Computed values

Formula & System & Method & Remark & Result \\
\hline
reaction Si(CH3)2(N(CH3)2)* → N(CH3)2* + Si(CH3)2* on W(110) & - & harmonic transition-state theory on r2SCAN+rVV10//rev-vdW-DF2 & the same calculation in rev-vdW-DF2 missed its lab check on barriers & log10 k$_f$(200 °C) in s⁻¹ 6.4; log10 k$_f$(300 °C) in s⁻¹ 7.7; log10 k$_f$(400 °C) in s⁻¹ 8.6; log10(k$_{rev}$/s⁻¹) at 300 °C, per site at unit coverages 4.6 \\
In-Ga-Zn oxide (amorphous, 3:1:2 metal atomic ratio) & Zn atom (bonded to 4 O at 1.89 to 2.02 Å), defect-free quenched configuration #2 & LAK on r2SCAN geometries & such values missed their lab check; a learned potential made the glass & C_Q(⁶⁷Zn) 18.0 MHz \\